Calculated properties

[hybrid DFT (HSE06)] tetragonal Ga4PBi2Sb (P-42m): theoretical VBM–CBM gap = 0.00 eV
[DFT (PBEsol)] monoclinic MoNiB2 (P21/m): E_form = -0.42 eV per atom
[HISS] (111) L12 TaRh3 surface (Pm-3m), 13.3 Å slab: work function Φ = 4.80 eV
[hybrid DFT (HSE06)] orthorhombic SnSi3Ge4C8 (Fmm2): Sn–neighbour distance averaged over the 4 closest atoms = 2.116 Å
[DFT (r2SCAN)] (10-10) trigonal Rh2Pd7 surface (P-31m), 16.3 Å slab: average nearest-neighbor distance = 2.674 Å, slab thickness between the outermost nuclei = 15.07 Å, shortest nearest-neighbor distance = 2.512 Å
[hybrid DFT (HSE06)] NiPo (P63/mmc), (10-10) surface, 10.8 Å film (remark: doubtful: it includes the strain energy of another functional's geometry): surface energy = 0.47 J/m²
[HSEsol+SOC] KHg2AlS4 (I222), (001) surface, 12.7 Å film: VBM depth below vacuum = 6.71 eV
[hybrid DFT (HSE06)] chalcopyrite CuAlSe2, P-for-Se substitution (PSe), 1/16 substitution: theoretical maximum bandgap in the neighbourhood of the Fermi energy = 2.186 eV, theoretical E_gap (HOMO-LUMO) = 0.000 eV [experiment: undoped CuAlSe2 (chalcopyrite, I-42d): band gap = 2.71 eV]
[HSE12s] Al2BP3 (Imm2), (100) surface, 9.0 Å film: theoretical VBM–CBM gap = 1.50 eV
[hybrid DFT (HSE06)] tetragonal Co2Al3 (I4/mmm), neutral missing Al atom (VAl) (next to 9 Al and 5 Co), supercell of 25 atoms: N(E) within ~0.4 eV of E_F = 0.318 states/eV per atom, spin polarisation near the Fermi level = -11.45 %, total magnetization of the cell = 6.459 μB, maximum spin magnetic moment on a single atom = 1.059 μB
[DFT (PBEsol)] (110) tetragonal SrPdTe surface (I41md), 14.1 Å slab: surface energy = 0.59 J/m²
[rSCAN] (110) cubic SrCaSi surface (F-43m), 12.9 Å slab: theoretical minimum vertical band gap = 0.545 eV